{"formula": "NaInRuH6", "sg": "P312, no. 149", "xc": "DFT-r2SCAN", "cell volume per atom [Å³/atom]": 11.2}
{"formula": "Cd4Hg3S6Se", "sg": "R3m, no. 160", "xc": "HISS+SOC", "cell volume per atom [Å³/atom]": 25.5}